Computed values

## Rh2In2Sn (space group P-3m1)
DFT (r2SCAN) results
DOS near E$_{F}$ (about ±0.2 eV): 0.411 states/eV per atom

## beta-Po
SG4 results
DOS near E$_{F}$ (about ±0.2 eV): 0.558 states/eV per atom
Fermi-surface average of v$_{F}$: 15.96 10⁵ m/s

## Ir1 O4 Sc1(001) surface (space group P2$_{1}$/c, No. 14), 10.5 Å thin film
WC results
DOS near E$_{F}$ (about ±0.2 eV): 0.634 states/eV per atom

## Al2 Sn2 Sr3(100) surface (space group Immm, No. 71), 11.1 Å thin film
DFT (r2SCAN) results
DOS near E$_{F}$ (about ±0.2 eV): 0.749 states/eV per atom

## Sb1 U1(001) surface (space group Fm$\bar{3}$m, No. 225), 9.1 Å thin film
DFT (LDA) results
DOS near E$_{F}$ (about ±0.2 eV): 4.522 states/eV per atom
DOS spin polarization near E$_{F}$: 88.50 %
maximum spin magnetic moment on a single atom: 2.275 Bohr magnetons

## Al1 Co6 Fe5(001) surface (space group Immm, No. 71), 11.9 Å thin film
hybrid DFT (HSE06) results
DOS near E$_{F}$ (about ±0.2 eV): 0.136 states/eV per atom
DOS spin polarization near E$_{F}$: 97.47 %
maximum spin magnetic moment on a single atom: 3.341 Bohr magnetons

## W3GeSi5 (space group I4mm), (110) surface, 9.1 Å film
DFT-PBEsol results
DOS near E$_{F}$ (about ±0.2 eV): 0.487 states/eV per atom

## Ag3 Pd1 Sc4(110) surface (space group P4/mmm, No. 123), 7.1 Å thin film
DFT-PBEsol results
DOS near E$_{F}$ (about ±0.2 eV): 1.067 states/eV per atom

## Cr1 Mo1, (110)-oriented film, t ≈ 10 Å, outermost Cr atoms replaced with Ti
DFT (r2SCAN) results
DOS near E$_{F}$ (about ±0.2 eV): 0.681 states/eV per atom

## Al2 Cu3 Pd4(11$\bar{2}$0) surface (space group P$\bar{3}$m1, No. 164), 8.4 Å thin film
DFT (r2SCAN) results
remark: doubtful
DOS near E$_{F}$ (about ±0.2 eV): 0.343 states/eV per atom

## Ti2Nb (space group I4/mmm)
r²SCAN+SOC results
DOS near E$_{F}$ (about ±0.2 eV): 1.681 states/eV per atom
Fermi-surface average of v$_{F}$: 2.772 10⁵ m/s

## Cl5 Cs2 F1 Ir1(100) surface (space group I4mm, No. 107), 3.6 Å thin film
DFT-PBEsol results
DOS near E$_{F}$ (about ±0.2 eV): 0.851 states/eV per atom
DOS spin polarization near E$_{F}$: -90.00 %
maximum spin magnetic moment on a single atom: 0.487 Bohr magnetons

## CdSn4Se5, (001) film, about 15 Å thick ({100} on the underlying cubic axes), with Te for the outermost Se
DFT (LDA) results
DOS near E$_{F}$ (about ±0.2 eV): 0.304 states/eV per atom

## Mn5Fe2Ni3 (space group Cmmm)
hybrid DFT (HSE06) results
DOS near E$_{F}$ (about ±0.2 eV): 0.135 states/eV per atom
DOS spin polarization near E$_{F}$: 96.99 %
maximum spin magnetic moment on a single atom: 3.886 Bohr magnetons

## Al3 Pt1 Ru2 (space group Cmmm, No. 65)
optPBE-vdW results
DOS near E$_{F}$ (about ±0.2 eV): 0.249 states/eV per atom

## Au1 Sc1, (110)-oriented film, t ≈ 14 Å, outermost Sc atoms replaced with Ti
DFT (r2SCAN) results
DOS near E$_{F}$ (about ±0.2 eV): 0.754 states/eV per atom
DOS spin polarization near E$_{F}$: 28.02 %
maximum spin magnetic moment on a single atom: 1.488 Bohr magnetons

## Pt1 Sr2 Zn1(010) surface (space group Amm2, No. 38), 8.9 Å thin film
DFT (r2SCAN) results
remark: doubtful
DOS near E$_{F}$ (about ±0.2 eV): 0.458 states/eV per atom

## Co1 Si1 Zr2(010) surface (space group Pmc2$_{1}$, No. 26), 15.9 Å thin film
hybrid DFT (HSE06) results
DOS near E$_{F}$ (about ±0.2 eV): 0.703 states/eV per atom

## Cr4 Fe1 (space group C2/m, No. 12)
TM results
DOS near E$_{F}$ (about ±0.2 eV): 0.858 states/eV per atom
DOS spin polarization near E$_{F}$: 19.83 %
maximum spin magnetic moment on a single atom: 1.757 Bohr magnetons

## Sn1 V1 W1(110) surface (space group I4/mmm, No. 139), 6.7 Å thin film
DFT-PBEsol results
DOS near E$_{F}$ (about ±0.2 eV): 0.993 states/eV per atom
DOS spin polarization near E$_{F}$: -8.66 %
maximum spin magnetic moment on a single atom: 0.832 Bohr magnetons

## YAu (space group Cmcm), (100) surface, 5.5 Å film
DFT (r2SCAN) results
DOS near E$_{F}$ (about ±0.2 eV): 0.610 states/eV per atom

## Au3 Ca2 Pd2(110) surface (space group C2/m, No. 12), 12.0 Å thin film
DFT (LDA) results
DOS near E$_{F}$ (about ±0.2 eV): 0.325 states/eV per atom

## Co1 Pt4 Zn1 (space group P4/mmm, No. 123)
PBEsol+SOC results
DOS near E$_{F}$ (about ±0.2 eV): 0.767 states/eV per atom
maximum spin magnetic moment on a single atom: 1.896 Bohr magnetons
largest orbital moment magnitude on any atom: 0.064 Bohr magnetons

## Ir1 Rh2(001) surface (space group I4$_{1}$/amd, No. 141), 22.8 Å thin film
optB88-vdW results
DOS near E$_{F}$ (about ±0.2 eV): 1.335 states/eV per atom

## Zr2Ni3CuGa2 (space group P3m1), (11-20) surface, 6.1 Å film
DFT (r2SCAN) results
DOS near E$_{F}$ (about ±0.2 eV): 0.818 states/eV per atom

## Au2 Sb1 Sn1(11$\bar{2}$0) surface (space group R3m, No. 160), 8.3 Å thin film
vdW-DF-cx results
DOS near E$_{F}$ (about ±0.2 eV): 0.452 states/eV per atom

## Hf1 Nb1 Sn1 (space group I4/mmm, No. 139)
DFT (r2SCAN) results
DOS near E$_{F}$ (about ±0.2 eV): 0.452 states/eV per atom

## Au2SnBi (space group P-6m2), (11-20) surface, 4.5 Å film
DFT-PBEsol results
DOS near E$_{F}$ (about ±0.2 eV): 0.425 states/eV per atom

## Fe4 Hf5 Zn1(101) surface (space group P4/mmm, No. 123), 12.2 Å thin film
vdW-DF3-opt1 results
DOS near E$_{F}$ (about ±0.2 eV): 0.824 states/eV per atom

## Ca3 In3 Pd1 Sn2 (space group P$\bar{6}$2m, No. 189)
BEEF-vdW results
DOS near E$_{F}$ (about ±0.2 eV): 0.305 states/eV per atom

## Au1 Ba1 Mg2 Pt1 (space group I4mm, No. 107)
HSEsol results
DOS near E$_{F}$ (about ±0.2 eV): 0.362 states/eV per atom

## Al1 Ir1 Rh1 Zn1(110) surface (space group F$\bar{4}$3m, No. 216), 10.5 Å thin film
r²SCAN+SOC results
DOS near E$_{F}$ (about ±0.2 eV): 0.378 states/eV per atom